Nb2Ta2Ti (C2/m, #12), (1 1 0) facet, 4.3 Å slab by HSE06 => vacuum work function 4.03 eV
Cu2SnTe3 (Cc) by PBEsol => density of states N(E) averaged over approximately EF ± 0.4 eV 0.246 states/eV per atom
Co2GaNb (Fm-3m, #225), (1 1 0) facet, 6.2 Å slab by BEEF-vdW (remark: doubtful: it includes the strain energy of another functional's geometry) => γ_surf 2.05 J/m2
Al3Ir2PdZr3 (P-62m, #189) by PBEsol => calculated Eg 0.00 eV
LaO6SbZr (P312, #149) by HSE06 (remark: doubtful) => hole conductivity effective mass (directional harmonic mean) 2.242 m0
Cu4Ni (I4/mmm, #139), (1 0 1) facet, 5.0 Å slab by vdW-DF-cx (remark: doubtful: it includes the strain energy of another functional's geometry) => γ_surf 2.56 J/m2
AgAu2Nb, (110)-cut slab, approx. thickness 8 Å, Li instead of the outermost Ag by SOGGA => calculated Eg 0.00 eV
Pd2GeO6 (C2/m), sheet, 2 layers by rVV10 => cleavage energy 0.47 J/m2